First-principles data

Task: estimate the rev-vdW-DF2 result for RbK2LuBr6 [R3, #146].
Answer: effective mass of electrons 0.37 mₑ

Task: estimate the HSE06 result for GeSc4STe6 [P-3m1, #164].
Answer: effective mass of electrons 0.71 mₑ